DFT results

* CsLiCd3O4 (space group Cm), (010) surface, 3.7 Å film: PBEsol surface energy γ 0.45 J/m^2
* LaPPd2Sb (space group P4/nmm), (100)-oriented surface, 4.5 Å thin film: LDA (remark: doubtful: it includes the strain energy of another functional's geometry) surface energy γ 1.07 J/m^2
* Al5Mn (space group P-62m), (10-10)-oriented surface, 16.2 Å thin film: LDA (remark: doubtful: it includes the strain energy of another functional's geometry) surface energy γ 1.46 J/m^2
* AsCSc3 (space group Cmcm), (100)-oriented surface, 5.3 Å thin film: SOGGA (remark: doubtful: it includes the strain energy of another functional's geometry) surface energy γ 1.90 J/m^2
* CdMg5S6 (space group C2/m), (010)-oriented surface, 11.1 Å thin film: SevenNet-l3i5 (machine-learned potential) surface energy γ 0.81 J/m^2
* MgPd2Zn (space group P4/mmm), (110)-oriented surface, 6.2 Å thin film: vdW-DF3-opt1 (remark: doubtful: it includes the strain energy of another functional's geometry) surface energy γ 1.44 J/m^2
* Al3CuNb2 (space group P6_3/mmc), (10-10)-oriented surface, 8.8 Å thin film: r2SCAN surface energy γ 2.25 J/m^2
* BeCd4Te5 (space group Imm2), (100)-oriented surface, 4.4 Å thin film: r2SCAN surface energy γ 0.22 J/m^2
* BaBr2O6 (space group C2/c), (110)-oriented surface, 12.3 Å thin film: r2SCAN surface energy γ 0.30 J/m^2
* WCr5 (space group C2/m), (110) surface, 11.0 Å film: PET-OMat-S (machine-learned potential) surface energy γ 3.32 J/m^2
* Ni4Pd2Pt (space group R3m), (11-20)-oriented surface, 5.3 Å thin film: r2SCAN surface energy γ 2.00 J/m^2
* KSnH (space group P21/m), (010) surface, 6.9 Å film: HSE06 surface energy γ 0.27 J/m^2
* MnPRh (space group Pnma), (001)-oriented surface, 7.0 Å thin film: PBEsol surface energy γ 1.91 J/m^2
* Al2O3 (space group P63/mmc), (10-10) surface, 10.5 Å film: PBEsol surface energy γ 1.59 J/m^2; vs observed: Al2O3 (phase not stated): mean surface energy 0.905 J/m² (polycrystal)
* AlB2-type B2Ta, (11-20)-oriented surface, 6.2 Å thin film: r2SCAN surface energy γ 2.34 J/m^2
* Bi2HfMgPt2 (space group I-42d), (110)-oriented surface, 9.1 Å thin film: HSE06 (remark: doubtful: it includes the strain energy of another functional's geometry) surface energy γ 1.10 J/m^2
* Au2BaMgZn2 (space group P-3m1), (10-10)-oriented surface, 15.6 Å thin film: HISS (remark: doubtful: it includes the strain energy of another functional's geometry) surface energy γ 0.97 J/m^2
* BaGaIn2 (space group Amm2), (010)-oriented surface, 12.6 Å thin film: r²SCAN+SOC (remark: doubtful: it includes the strain energy of another functional's geometry) surface energy γ 0.47 J/m^2
* AgAl2PtTi2 (space group P-6m2), (11-20)-oriented surface, 6.6 Å thin film: PBEsol surface energy γ 1.83 J/m^2
* WAl (space group P4/nmm), (110) surface, 11.5 Å film: PBEsol surface energy γ 2.16 J/m^2
* Al3CuPd4 (space group P4/mmm), (110)-oriented surface, 6.4 Å thin film: r²SCAN+SOC (remark: doubtful: it includes the strain energy of another functional's geometry) surface energy γ 1.40 J/m^2
* Al2InN3 (space group Imm2), (010)-oriented surface, 14.6 Å thin film: HSE06 surface energy γ 2.30 J/m^2
* Pd3Se (space group Cmcm), (110) surface, 13.6 Å film: HISS (remark: doubtful: it includes the strain energy of another functional's geometry) surface energy γ 1.13 J/m^2
* NiPt3Ta (space group C2/c), (001)-oriented surface, 4.4 Å thin film: HSE06 (remark: doubtful: it includes the strain energy of another functional's geometry) surface energy γ 2.02 J/m^2